Zr2CuS4 in I4_1/amd, tetragonal, neutral V(Cu) center, 28-atom cell, from the pure elements | PBEsol | ΔEf: 0.2 eV
ScBi2SbSe6 in Cm, monoclinic, ultrathin sheet, 2 layers | HSE06+D3 | energy of cleavage: 0.2 J/m^2
CsKAgSb in P21/m, neutral Sb vacancy, 32-atom cell, from the pure elements | MACE-MPA-0+D3(BJ) (machine-learned potential) | ΔEf: 2.4 eV
TiTaGe in P31m, Zr substituting for Ti, 1 in 9 | HSE06 | density of states within about 0.4 eV of the Fermi energy: 0.523 states/eV per atom
Pb4SnSe4Te in Cm, monoclinic | r2SCAN | a: 7.615 angstrom | cell parameter along the b axis: 4.397 angstrom | c-axis lattice parameter: 18.12 angstrom
RhCoPt2 in R-3m | PBEsol+DMFT | calculated energy band gap: 0.0 eV
Rb4Al3InBi4H4 in P3m1 | LAK (remark: doubtful: it includes the strain energy of another functional's geometry) | formation enthalpy: -0.3 eV atom⁻¹
Hf5MoFe4 in P4/mmm, tetragonal, (110) face, 8.8 Å film | PBEsol | calculated energy band gap: 0.0 eV
Mo3Ni2N in P4_132, cubic, neutral V(Ni) center, 24-atom cell, from the pure elements | r2SCAN+rVV10 (remark: doubtful: it includes the strain energy of another functional's geometry) | ΔEf: 2.6 eV
Pt4Pd4Bi in I4/mmm, tetragonal, neutral V(Pd) center, 27-atom cell, from the pure elements | r2SCAN | ΔEf: 0.8 eV
Ba2AlTe4 in P21/m, As substituting for Te (site 1 of 3), 1 in 16 | r2SCAN (remark: doubtful) | substitution energy E_sub: 1.9 eV
NbMo5Ir2 in P-4m2, tetragonal, neutral V(Nb) center, 32-atom cell, from the pure elements | MACE-MPA-0 (machine-learned potential) | ΔEf: 2.9 eV
PbCdBr2I2 in C2/m, monoclinic, ultrathin sheet, 4 layers | HSE06+D3(BJ) | average electron effective mass: 0.35 m_0
Ti4Nb3Pt2 in P-3m1, trigonal | OFR2 (remark: doubtful: it includes the strain energy of another functional's geometry) | formation enthalpy: -0.5 eV atom⁻¹
ScHfRhCo in F-43m, cubic | PBEsol | magnetic moment: 0.1 Bohr magnetons per atom
TaGe in F-43m, cubic | BEEF-vdW | volume per atom: 25 A^3/atom
CaZnAs in C2/m, monoclinic, (100) face, 9.8 Å film | HSE06 | E_vac − EF: 3.2 eV
CaLa2YIn8 in R3m, rhombohedral | mBEEF | density of states within about 0.4 eV of the Fermi energy: 0.567 states/eV per atom
Ta3Mo3C4 in P4mm, tetragonal, neutral V(Ta) center (site 2 of 3), 40-atom cell, from the pure elements | SOGGA (remark: doubtful: it includes the strain energy of another functional's geometry) | ΔEf: 4.7 eV
AlB5P5As in Pm | PBEsol | density of states within about 0.4 eV of the Fermi energy: 0.092 states/eV per atom
PtSSe in P3m1, trigonal, neutral Pt(Se) center (site 2 of 3), 36-atom cell | r2SCAN+rVV10 | density of states within about 0.4 eV of the Fermi energy: 0.071 states/eV per atom
SrCo2N2 in I4/mcm, tetragonal | r2SCAN+rVV10 | calculated occupied-unoccupied gap: 0.000 eV
Ba2CaTaO6 in C2/m, monoclinic | r2SCAN | average distance d_avg from Ba to the 12 nearest atoms: 3.020 angstrom
HfTiO4 in P21, neutral Hf vacancy, 24-atom cell | r2SCAN | calculated largest energy gap near the Fermi level: 1.734 eV | calculated occupied-unoccupied gap: 0.593 eV; vs experiment: HfTiO4 (orthorhombic, Pbcn): optical gap = 3.42 eV (film, annealed, indirect allowed transition, XPS Hf:Ti 0.38:0.62, optical absorption)
CdZn2Te3 in Cc, Tl substituting for Cd, 1 in 6 | r2SCAN | a: 7.695 angstrom | cell parameter along the b axis: 13.38 angstrom | c-axis lattice parameter: 7.664 angstrom | mean dopant–neighbour distance over the 4 closest atoms: 3.015 angstrom | lattice volume change on a per-atom basis: 1.357 %
SbSeCl in R-3m, rhombohedral, ultrathin sheet, 2 layers | HSE06+D3 | calculated Eg^dir: 2.175 eV | direction-averaged hole mass mh (harmonic mean): 0.936 m_0
Ti2Ni3Si4 in P-3m1, trigonal | r2SCAN | volume per atom: 14 A^3/atom
InGa7TeSe7 in P3m1, trigonal, neutral V(Ga) center (site 2 of 7), 48-atom cell | rVV10 | mean radial displacement of the defect's first coordination shell (positive outward): -0.403 angstrom | displacement d_max of the most displaced host atom: 0.574 angstrom
HgMg2CdTe4 in Cm, monoclinic | r2SCAN | volume per atom: 35 A^3/atom
URuB4 in Cmmm, orthorhombic, (010) face, 14.0 Å film | r2SCAN+rVV10 | surface energy: 3.3 J/m^2
PdNi3 in R-3m, (10-10) surface, 5.2 Å film | HSE06 | density of states within about 0.2 eV of the Fermi energy: 0.249 states/eV per atom | spin polarization near the Fermi level: -9.91 % | maximum site-projected spin moment: 1.365 μB
Y6PtIn2 in P-62m, hexagonal, Hf(Y) center (14-fold site), 1 in 18 | r2SCAN | substitution energy E_sub: 0.4 eV